Simulation summary

Formula	Symmetry	Functional	net spin moment [μB per atom]
LaTaSiO6	P312	r²SCAN	0.00
Li2PdH3	Immm	r²SCAN	0.00
Si1 Sn1 Y1	Cmcm, orthorhombic	r²SCAN	0.00
Be1 Fe2	I4/mmm, tetragonal	r²SCAN	1.59
layered LiTiO2	R-3m, rhombohedral	GGA-PBEsol	0.00
C2 Hf1 U1	R-3m, rhombohedral	r²SCAN	0.00
ZrCu	Cmcm	r²SCAN	0.00
Cd1 Sn4 Te5	P3m1, trigonal	r2SCAN+rVV10	0.00
Ba1 Cu3 K2 Sb3	R-3c, rhombohedral	r2SCAN+rVV10	0.00
Ce2 Ge1 Si3	P-6m2, hexagonal	GGA-PBE	0.00
ScHg4H3	P3m1	r2SCAN+rVV10	0.00
Sn3Sb2Te3	P4/mmm	r²SCAN	0.00
Cs2InF5	Cmmm	r²SCAN	0.00
Lu1 O6 Rh3	C2/m, monoclinic	r²SCAN	0.00
Al2 Ir3 Mg2	I4/mmm, tetragonal	r²SCAN	0.00
K2 O1 Si1 Te2	Cmc21, orthorhombic	r²SCAN	0.00